DFT results

Crystal & Space group & Case & Theory & Remark & Surface formation energy [J/m2] \\
\hline
Ti6IrAu & Pm-3 & (100) surface & r2SCAN meta-GGA & - & 2.16 \\
N$_{4}$Ti$_{2}$Y$_{3}$ & C2/m & (31$\bar{2}$) facet & r2SCAN meta-GGA & - & 1.23 \\
Al$_{10}$Fe$_{2}$Th & Cmcm & (001) facet & r2SCAN meta-GGA & - & 1.33 \\
B$_{2}$Co$_{13}$Pr$_{3}$ & P6/mmm & (10$\bar{1}$2) facet & r2SCAN meta-GGA & - & 1.85 \\
Tl2PbZrSe4 & C2/c & (310) surface & r2SCAN meta-GGA & - & 0.26 \\
AsSe$_{2}$ & C2 & (110) facet & r2SCAN meta-GGA & - & 0.26 \\
ClMnSbSe$_{2}$ & C2/m & (20$\bar{3}$) facet & r2SCAN meta-GGA & - & 0.19 \\
BPt$_{3}$Zn & Cmcm & (001) facet & r2SCAN meta-GGA & - & 1.48 \\
O$_{4}$SbY & P2$_{1}$/c & (100) facet & r2SCAN meta-GGA & - & 1.17 \\
MgSn & P4/mmm & (100) surface & r2SCAN meta-GGA & - & 0.47 \\
Mo3Ir & Pm-3n & (110) surface & GGA-PBEsol & - & 3.23 \\
TiFeCoAl & F-43m & (331) surface, no spin & r2SCAN meta-GGA & may be polar & 3.27 \\